r2SCAN molecular dynamics run on bare W(100), one impact of a neutral 8 eV He atom, incident along the normal, on a line that passes 1.45 Å from W at the top and 1.35 Å from W 1.5 Å below the top, slab at 0 K (remark: one trajectory, not a mean) finished: greatest depth of the He (below the host's highest atom, negative above it) = 1.61 Å, closest approach of the projectile to any W atom = 1.56 Å, greatest recoil energy of any of the slab's W atoms = 0.66 eV